First-principles data

formula; space group; system; functional; remark; result
Y2Zr2N3; R-3m; -; r²SCAN; -; "density 6.22 g/cm³; energy above competing phases 52 meV/atom; cohesive energy 6.52 eV/atom; states at Fermi level 0.44 per eV per atom"
Sc16Cu32Ga15As; #229; -; r²SCAN; -; "density 6.97 g/cm³; energy above competing phases 48 meV/atom; cohesive energy 4.06 eV/atom; states at Fermi level 0.32 per eV per atom"
K2SnTe3; #64; -; HSE; -; magnetic moment 0.00 μB/atom
MgHf3N4; #139; (100) facet; r²SCAN; on (100), C next to Hf, H to Hf and N; "barrier to splitting adsorbed CH4 in r2SCAN 1.20 eV; barrier to splitting gaseous CH4 in r2SCAN 1.078 eV; transition-state energy for splitting CH4 in r2SCAN 1.08 eV"
BaCo2In9; P6/mmm; -; r2SCAN+rVV10; -; "elongation of the equilibrium shape 1; flatness of the equilibrium shape 1.05; share of the equilibrium shape on its main form of face 45 %; mean surface energy of the equilibrium shape 0.96 J/m²; formation energy of a 5 nm particle -0.042 eV per atom; sphericity of the equilibrium shape 0.97"
HfZr2Se6; #164; -; r²SCAN; -; volume 26.8 Å³/atom
HfNbC; #129; spin-restricted; r²SCAN; -; volume 14.6 Å³/atom
Hf2IrN2; #139; -; r²SCAN; -; volume 14.9 Å³/atom